When a (001)-oriented surface of chalcopyrite As2MgSi (I-42d) (outermost layer a half-occupied layer of As, subsurface MgSi, from the bulk band edges) is calculated with hybrid DFT (HSE06), the electron affinity (EA) is 3.93 eV.